Computed values

Within DFT (PBE), AlInN2 in R-3m (+2.25% uniaxial strain along [0001]) is found to have an atomic volume of 11.0 A^3/atom.
Within CHGNet 0.3.0 (machine-learned potential), SnSi6C7 in R3m (+4.5% shear strain between [0001] and [1-100]) is found to have a total energy per atom referenced to zero strain of 4.219 meV atom⁻¹ and a shear stress σs of 2.605 GPa.
Within MACE-MPA-0 (machine-learned potential), orthorhombic CuInSnO4 in Pmc21, No. 26 (5 GPa) is found to have an atomic volume of 11.9 A^3/atom.
Within DFT (PBE), rhombohedral Nb2CN in R-3m, No. 166 ((10-10)-plane biaxial strain: +2%) is found to have a density of states within about 0.2 eV of the Fermi energy of 0.320 states/eV per atom and a ⟨vF⟩ of 7.042 10⁵ m/s.
BaSrZr2O6 in Amm2 was studied in DFT (PBE), where its average electron effective mass equals 0.54 m_e.
monoclinic Pb2SeTe in C2/m, No. 12 was studied in PET-MAD-S 1.6 (machine-learned potential), where its atomic volume equals 32.3 A^3/atom.
Si3Ge2Sn in P3m1 (+1% biaxial strain in the (0001) plane, other dimensions held) was studied in r2SCAN meta-GGA, where its total energy per atom referenced to zero strain equals 2.543 meV atom⁻¹ and its ⟨σ∥⟩ (tension positive) equals 1.833 GPa.
Within rev-vdW-DF2, trigonal HfSn2S3Se3 in P3m1, No. 156 is found to have an average electron effective mass of 0.46 m_e.